{"formula": "triclinic C20H39N5O7", "sg": "P1, #1", "xc": "r2SCAN+SOC", "valence-band spin splitting Δ_v [meV]": 0.00, "conduction band spin-splitting energy [meV]": 0.00}
{"formula": "monoclinic CsKS4W", "sg": "P2_1/m, #11", "xc": "r2SCAN+SOC", "valence-band spin splitting Δ_v [meV]": 0.00, "coefficient α of the SOC-induced valence-band spin splitting [eV Å]": 0.00, "conduction band spin-splitting energy [meV]": 0.00, "linear spin-splitting coefficient of the conduction band [eV Å]": 0.00}
{"formula": "Pb2(AsF6)(HF2)F2", "sg": "P-1", "xc": "r2SCAN+SOC", "valence-band spin splitting Δ_v [meV]": 0.00, "coefficient α of the SOC-induced valence-band spin splitting [eV Å]": 0.00, "conduction band spin-splitting energy [meV]": 0.00, "linear spin-splitting coefficient of the conduction band [eV Å]": 0.00}
{"formula": "Cs2PdBr2F4", "sg": "I4/mmm", "xc": "r2SCAN+SOC", "valence-band spin splitting Δ_v [meV]": 0.00, "coefficient α of the SOC-induced valence-band spin splitting [eV Å]": 0.00, "conduction band spin-splitting energy [meV]": 0.00, "linear spin-splitting coefficient of the conduction band [eV Å]": 0.00}
{"formula": "tetragonal I4K10O3", "sg": "I4/mmm, #139", "xc": "r2SCAN+SOC", "valence-band spin splitting Δ_v [meV]": 0.00, "coefficient α of the SOC-induced valence-band spin splitting [eV Å]": 0.00, "conduction band spin-splitting energy [meV]": 0.00, "linear spin-splitting coefficient of the conduction band [eV Å]": 0.00}
{"formula": "MoO3", "sg": "P63/m", "xc": "r2SCAN+SOC", "valence-band spin splitting Δ_v [meV]": 0.00, "coefficient α of the SOC-induced valence-band spin splitting [eV Å]": 0.00, "conduction band spin-splitting energy [meV]": 0.00, "linear spin-splitting coefficient of the conduction band [eV Å]": 0.00}
{"formula": "hexagonal ordered ZrBr1.5Cl1.5", "sg": "P-62m, #189", "xc": "r2SCAN+SOC", "valence-band spin splitting Δ_v [meV]": 0.00, "conduction band spin-splitting energy [meV]": 0.00}
{"formula": "tetragonal Al2FK4Nb11O20", "sg": "I4/mmm, #139", "xc": "r2SCAN+SOC", "valence-band spin splitting Δ_v [meV]": 0.00, "coefficient α of the SOC-induced valence-band spin splitting [eV Å]": 0.00, "conduction band spin-splitting energy [meV]": 0.00, "linear spin-splitting coefficient of the conduction band [eV Å]": 0.00}
{"formula": "K2UO4", "sg": "Pbam", "xc": "r2SCAN+SOC", "valence-band spin splitting Δ_v [meV]": 0.00, "coefficient α of the SOC-induced valence-band spin splitting [eV Å]": 0.00, "conduction band spin-splitting energy [meV]": 0.00, "linear spin-splitting coefficient of the conduction band [eV Å]": 0.00}
{"formula": "HgInTeI", "sg": "P3m1", "xc": "r2SCAN+SOC", "valence-band spin splitting Δ_v [meV]": 65, "coefficient α of the SOC-induced valence-band spin splitting [eV Å]": 0.69, "conduction band spin-splitting energy [meV]": 27, "linear spin-splitting coefficient of the conduction band [eV Å]": 0.87}
{"formula": "trigonal Cl6RbScSn", "sg": "P312, #149", "xc": "r2SCAN+SOC", "valence-band spin splitting Δ_v [meV]": 21, "conduction band spin-splitting energy [meV]": 22}
{"formula": "monoclinic Ba2CaO18P4V2", "sg": "Pc, #7", "xc": "r2SCAN+SOC", "valence-band spin splitting Δ_v [meV]": 0.00, "conduction band spin-splitting energy [meV]": 0.00}
{"formula": "6R-I2Pb", "sg": "R-3m, #166", "xc": "r2SCAN+SOC", "valence-band spin splitting Δ_v [meV]": 0.00, "coefficient α of the SOC-induced valence-band spin splitting [eV Å]": 0.00, "conduction band spin-splitting energy [meV]": 0.00, "linear spin-splitting coefficient of the conduction band [eV Å]": 0.00}
{"formula": "norsethite BaC2MgO6", "sg": "R-3c, #167", "xc": "r2SCAN+SOC", "valence-band spin splitting Δ_v [meV]": 0.00, "coefficient α of the SOC-induced valence-band spin splitting [eV Å]": 0.00, "conduction band spin-splitting energy [meV]": 0.00, "linear spin-splitting coefficient of the conduction band [eV Å]": 0.00}
{"formula": "monoclinic C12H18ClNO2", "sg": "P2_1, #4", "xc": "r2SCAN+SOC", "valence-band spin splitting Δ_v [meV]": 1, "conduction band spin-splitting energy [meV]": 0.00}
{"formula": "triclinic AsBr5Cl6", "sg": "P-1, #2", "xc": "r2SCAN+SOC", "valence-band spin splitting Δ_v [meV]": 0.00, "coefficient α of the SOC-induced valence-band spin splitting [eV Å]": 0.00, "conduction band spin-splitting energy [meV]": 0.00, "linear spin-splitting coefficient of the conduction band [eV Å]": 0.00}
{"formula": "K3BaCu7S6", "sg": "C2/m", "xc": "r2SCAN+SOC", "valence-band spin splitting Δ_v [meV]": 0.00, "coefficient α of the SOC-induced valence-band spin splitting [eV Å]": 0.00, "conduction band spin-splitting energy [meV]": 0.00, "linear spin-splitting coefficient of the conduction band [eV Å]": 0.00}
{"formula": "tetragonal LaO4Sb", "sg": "I4_1/a, #88", "xc": "r2SCAN+SOC", "valence-band spin splitting Δ_v [meV]": 0.00, "coefficient α of the SOC-induced valence-band spin splitting [eV Å]": 0.00, "conduction band spin-splitting energy [meV]": 0.00, "linear spin-splitting coefficient of the conduction band [eV Å]": 0.00}
{"formula": "triclinic C17H15BrO3", "sg": "P-1, #2", "xc": "r2SCAN+SOC", "valence-band spin splitting Δ_v [meV]": 0.00, "coefficient α of the SOC-induced valence-band spin splitting [eV Å]": 0.00, "conduction band spin-splitting energy [meV]": 0.00, "linear spin-splitting coefficient of the conduction band [eV Å]": 0.00}
{"formula": "cubic GeSe4Y2", "sg": "Fd-3m, #227", "xc": "r2SCAN+SOC", "valence-band spin splitting Δ_v [meV]": 0.00, "coefficient α of the SOC-induced valence-band spin splitting [eV Å]": 0.00, "conduction band spin-splitting energy [meV]": 0.00, "linear spin-splitting coefficient of the conduction band [eV Å]": 0.00}
{"formula": "triclinic H3O5Tc", "sg": "P1, #1", "xc": "r2SCAN+SOC", "valence-band spin splitting Δ_v [meV]": 0.00, "conduction band spin-splitting energy [meV]": 0.00}
{"formula": "monoclinic Br8NaPb2Y", "sg": "P2/m, #10", "xc": "r2SCAN+SOC", "valence-band spin splitting Δ_v [meV]": 0.00, "coefficient α of the SOC-induced valence-band spin splitting [eV Å]": 0.00, "conduction band spin-splitting energy [meV]": 0.00, "linear spin-splitting coefficient of the conduction band [eV Å]": 0.00}
{"formula": "rhombohedral P2Se6Ti", "sg": "R3, #146", "xc": "r2SCAN+SOC", "valence-band spin splitting Δ_v [meV]": 55, "conduction band spin-splitting energy [meV]": 12}
{"formula": "monoclinic BaBi2LaSe6", "sg": "P2_1/c, #14", "xc": "r2SCAN+SOC", "valence-band spin splitting Δ_v [meV]": 0.00, "coefficient α of the SOC-induced valence-band spin splitting [eV Å]": 0.00, "conduction band spin-splitting energy [meV]": 0.00, "linear spin-splitting coefficient of the conduction band [eV Å]": 0.00}
{"formula": "K2NaScO3", "sg": "Cmme", "xc": "r2SCAN+SOC", "valence-band spin splitting Δ_v [meV]": 0.00, "coefficient α of the SOC-induced valence-band spin splitting [eV Å]": 0.00, "conduction band spin-splitting energy [meV]": 0.00, "linear spin-splitting coefficient of the conduction band [eV Å]": 0.00}
{"formula": "orthorhombic AuFO2", "sg": "C222_1, #20", "xc": "r2SCAN+SOC", "valence-band spin splitting Δ_v [meV]": 97, "coefficient α of the SOC-induced valence-band spin splitting [eV Å]": 0.49, "conduction band spin-splitting energy [meV]": 87}
{"formula": "tetragonal CsNb3O10Ra2", "sg": "P4/mmm, #123", "xc": "r2SCAN+SOC", "valence-band spin splitting Δ_v [meV]": 0.00, "coefficient α of the SOC-induced valence-band spin splitting [eV Å]": 0.00, "conduction band spin-splitting energy [meV]": 0.00, "linear spin-splitting coefficient of the conduction band [eV Å]": 0.00}
{"formula": "trigonal BeSe2Zn", "sg": "P3m1, #156", "xc": "r2SCAN+SOC", "valence-band spin splitting Δ_v [meV]": 0.00, "conduction band spin-splitting energy [meV]": 0.00, "linear spin-splitting coefficient of the conduction band [eV Å]": 0.09}
{"formula": "triclinic Ba4HfN4", "sg": "P-1, #2", "xc": "r2SCAN+SOC", "valence-band spin splitting Δ_v [meV]": 0.00, "coefficient α of the SOC-induced valence-band spin splitting [eV Å]": 0.00, "conduction band spin-splitting energy [meV]": 0.00, "linear spin-splitting coefficient of the conduction band [eV Å]": 0.00}
{"formula": "hexagonal Fr2NaSb", "sg": "P6_3/mmc, #194", "xc": "r2SCAN+SOC", "valence-band spin splitting Δ_v [meV]": 0.00, "coefficient α of the SOC-induced valence-band spin splitting [eV Å]": 0.00, "conduction band spin-splitting energy [meV]": 0.00, "linear spin-splitting coefficient of the conduction band [eV Å]": 0.00}
{"formula": "cubic Br3CsPb", "sg": "Pm-3m, #221", "xc": "r2SCAN+SOC", "valence-band spin splitting Δ_v [meV]": 0.00, "coefficient α of the SOC-induced valence-band spin splitting [eV Å]": 0.00, "split-off gap in the conduction band [eV]": 1.68, "conduction band spin-splitting energy [meV]": 0.00, "linear spin-splitting coefficient of the conduction band [eV Å]": 0.00}
{"formula": "Al2Se3", "sg": "Pnma", "xc": "r2SCAN+SOC", "valence-band spin splitting Δ_v [meV]": 0.00, "coefficient α of the SOC-induced valence-band spin splitting [eV Å]": 0.00, "conduction band spin-splitting energy [meV]": 0.00, "linear spin-splitting coefficient of the conduction band [eV Å]": 0.00}